First-principles data

r2SCAN on HSE06 geometries run on h-BN [P63/mmc], interstitial H, at the measured lattice, charge 0, spin 1/2, about C3v symmetry, nucleus: B with 3 N at 1.44 to 1.45 Å, 2.43 Å from the atom with the most spin, mean of 3 alike (remark: this charge is never the stable one) finished: ¹¹B quadrupolar coupling constant CQ = 3.75 MHz, Voronoi spin population of the atom = 0.003 electrons